Computed values

Crystal & Symmetry & System & Method & Remark & Result & experiment \\
\hline
MgS & - & slab model of the (001) surface, approximately 10 Å thick, with Zn on the outermost Mg sites & GGA-PBEsol & - & electron affinity 5.35 eV & - \\
orthorhombic Ta₂O₅ & Cmmm, No. 65 & (010) face, 19.5 Å slab & GGA-PBEsol & - & ionization potential 5.64 eV & - \\
tetragonal ordered Hf₀.₅Zr₀.₅O₂ & P4̄m2, No. 115 & neutral zirconium vacancy defect, 24 atoms/cell & GGA-PBEsol & - & net spin moment of the cell 4 μB; largest spin moment on one atom 0.552 μB & - \\
orthorhombic PbSbO₂Cl & Cmcm, No. 63 & (100) face, 11.4 Å slab & GGA-PBEsol & - & ionization potential 6.29 eV & - \\
orthorhombic HfSiO₄ & Cmmm, No. 65 & (010) face, 9.8 Å slab & HSE06@PBE & - & electron affinity 5.10 eV & - \\
SiS₂ & - & slab model of the (110) surface, approximately 14 Å thick, with O on the outermost S sites & GGA-PBE & - & mean distance to the nearest neighbour 2.029 Å; height between the outermost atoms 12.53 Å; distance from a replaced site to the nearest atom of the rest of the film 1.534 Å & - \\
tetragonal AlB₂N₃ & I4̄m2, No. 119 & - & r2SCAN meta-GGA & - & volume 7.3 Å³/atom & - \\
rutile VO₂ & - & (001) face, 5.7 Å slab & GGA-PBE & - & mean distance to the nearest neighbour 1.780 Å; distance between the film's outermost nuclei 4.499 Å; shortest distance between two atoms 1.746 Å & - \\
PtAl & - & (110) film, about 13 Å thick & GGA-PBEsol & - & density of states within about 0.2 eV of the Fermi level 0.353 states/eV per atom & - \\
trigonal Al₂InN₂As & P3m1, No. 156 & - & DFT-LDA & doubtful: it includes the strain energy of another functional's geometry & formation energy -0.61 eV/atom & - \\
Sc2TiSiO7 & Cm & - & RPBE & - & electron effective mass 3.14 m_e & - \\
monoclinic Sn₂Ge₂C & Cm, No. 8 & - & r2SCAN meta-GGA & doubtful & density of states within about 0.2 eV of the Fermi level 0.071 states/eV per atom & - \\
1T-PdTe₂ & - & - & GGA-PBEsol & doubtful & formation energy -0.37 eV/atom & formation enthalpy -75.75 kJ/mol, or -0.2617 eV/atom (298.15 K, solution calorimetry) \\
monoclinic WTaS₄ & Cm, No. 8 & - & PBE+D3(BJ) & - & volume 17.9 Å³/atom & - \\
rhombohedral AlBiO₃ & R3c, No. 161 & (112̄0) face, 5.4 Å slab & GGA-PBE & - & surface energy 0.72 J/m2 & - \\
tetragonal MoO₂ & - & (100) face, 9.3 Å slab & GGA-PBE & - & surface energy 1.31 J/m2 & - \\